crystal, space group, case, functional, remark, result
SnSi3Ge6, Cm, +3.38% shear strain between [010] and [100], HSE06, without LO-TO splitting, highest-frequency Γ mode without LO–TO splitting 406 cm⁻¹
Ga2AsSb, Pmm2, -, r²SCAN, -, θD from elastic constants 300.3 K
Ti6Nb3NiPd2, Cmmm, +2.25% shear strain between [100] and [001], r2SCAN+rVV10, -, N(E) within ~0.4 eV of EF 0.979 states/eV per atom; energy difference ΔE with respect to the unstrained lattice 1.618 meV per atom; tangential stress 1.446 GPa
Cd2As3P, C2, -, PBEsol, -, bulk modulus K 47 GPa